{"formula": "Ca-Cu-Al compound CaCu₄Al₈", "sg": "#12", "case": "substitutional mercury on the aluminum site (Hg_Al) (14-fold site), substitution level 1/16", "xc": "HSE", "D(E) averaged from about 0.4 eV below to about 0.4 eV above EF [states/eV per atom]": 0.197}
{"formula": "tantalum niobium carbide (Ta₂Nb₃C₄)", "sg": "#12", "xc": "r²SCAN", "D(E) averaged from about 0.4 eV below to about 0.4 eV above EF [states/eV per atom]": 0.313}
{"formula": "Ru-Ir-Cu-Al compound Ru₃IrCu₂Al₆", "sg": "#123", "case": "neutral ruthenium vacancy defect (Vac_Ru) (14-fold site), 48 atoms/cell", "xc": "GGA-PBEsol", "D(E) averaged from about 0.4 eV below to about 0.4 eV above EF [states/eV per atom]": 0.449}
{"formula": "Ag-Zn-Al compound Ag₃ZnAl₆", "sg": "#164", "xc": "r²SCAN", "D(E) averaged from about 0.4 eV below to about 0.4 eV above EF [states/eV per atom]": 0.303}
{"formula": "zirconium vanadium bismuth carbide (Zr₁₂V₁₁BiC₄)", "sg": "#160", "xc": "r²SCAN+rVV10+SOC", "D(E) averaged from about 0.4 eV below to about 0.4 eV above EF [states/eV per atom]": 1.154}
{"formula": "lanthanum niobium oxide (La₆NbO₁₂)", "sg": "#148", "xc": "GGA-PBEsol", "D(E) averaged from about 0.4 eV below to about 0.4 eV above EF [states/eV per atom]": 0.838}
{"formula": "Sc5Pd4Si6", "sg": "Immm", "xc": "HSE03", "D(E) averaged from about 0.4 eV below to about 0.4 eV above EF [states/eV per atom]": 0.239}
{"formula": "lanthanum nickel gallium germanide (La₂Ni₃GaGe₄)", "sg": "#115", "xc": "r²SCAN", "D(E) averaged from about 0.4 eV below to about 0.4 eV above EF [states/eV per atom]": 0.413}
{"formula": "Ta2Zn3Al3", "sg": "Pmmm", "case": "In substituting for Zn (next to 4 Al, 4 Ta and 4 Zn), 1 in 12", "xc": "TM", "D(E) averaged from about 0.4 eV below to about 0.4 eV above EF [states/eV per atom]": 0.365}
{"formula": "Chevrel-phase Mo₆S₈Sr", "case": "substitutional selenium on the sulfur site (Se_S) (3-fold site), substitution level 1/16", "xc": "GGA-PBEsol", "D(E) averaged from about 0.4 eV below to about 0.4 eV above EF [states/eV per atom]": 0.539}
{"formula": "Sc-Ni-Cu compound ScNi₄Cu", "sg": "#216", "xc": "HSE12", "D(E) averaged from about 0.4 eV below to about 0.4 eV above EF [states/eV per atom]": 0.442}
{"formula": "SrCuGe", "sg": "P-6m2", "case": "Li substituting for Cu, 1 in 8", "xc": "GGA-PBEsol", "D(E) averaged from about 0.4 eV below to about 0.4 eV above EF [states/eV per atom]": 0.591}
{"formula": "Ag-In compound Ag₅In₃", "sg": "#156", "case": "substitutional platinum on the silver site (Pt_Ag) (site 3 of 5), substitution level 1/20", "xc": "r²SCAN", "D(E) averaged from about 0.4 eV below to about 0.4 eV above EF [states/eV per atom]": 0.326}
{"formula": "Zr-Rh-Au compound ZrRhAu", "sg": "#107", "case": "substitutional copper on the rhodium site (Cu_Rh), substitution level 1/9", "xc": "HSE", "D(E) averaged from about 0.4 eV below to about 0.4 eV above EF [states/eV per atom]": 0.361}
{"formula": "PdNi5", "sg": "P-3m1", "case": "Pt substituting for Ni (site 3 of 3), 20% Pt", "xc": "HISS", "D(E) averaged from about 0.4 eV below to about 0.4 eV above EF [states/eV per atom]": 0.320, "spin polarisation in the vicinity of the Fermi level [%]": -25.50, "total spin moment ms of the cell [Bohr magnetons]": 4.987, "largest local magnetic moment (spin contribution) [Bohr magnetons]": 1.327}
{"formula": "Hf5CuSb3", "sg": "P63/mcm", "case": "neutral Hf-on-Sb antisite, 36-atom cell", "xc": "r²SCAN", "D(E) averaged from about 0.4 eV below to about 0.4 eV above EF [states/eV per atom]": 0.571}